DFT results

HfRuPdGa (I-4m2) was studied in DFT (r2SCAN), where its volume equals 15.6 Å³ per atom. Within hybrid DFT (HSE06), Ga<sub>6</sub>As<sub>4</sub>PSb (P1) is found to have a volume of 23.6 Å³ per atom.